KBC (P6̄m2, hexagonal) | HSE06 hybrid DFT | computed band gap: 0.64 eV